compound, case, theory, remark, result
reaction Rh(cod)(Cp)* → Rh(cyclo[CCHCHCHCH])(cod)* + H* on Rh(211), "cod: 1,5-cyclooctadiene", r2SCAN+rVV10//rev-vdW-DF2, the same calculation in rev-vdW-DF2 missed its lab check; the slab's lower magnetic state isn't used, activation barrier from the adsorbed reactant 0.38 eV; energy of the transition state relative to the gas-phase reactant -3.38 eV
the second transition state in the aqueous cleavage of the Si-N bond of Si(NH2)3-NHSiH3 (a cluster model of silicon nitride) by HF with HCl, "3 further explicit waters, etchant at 1 mol/L, its parts already together, associative path; at this point: Si-O forms", B3LYP-D4/C-PCM, -, Si-N distance (bond to the leaving group) 1.738 Å; magnitude of the imaginary frequency 74 cm-1; Si-O distance (forming bond) 2.540 Å; angle between the forming bond and the bond to the leaving group 171 degrees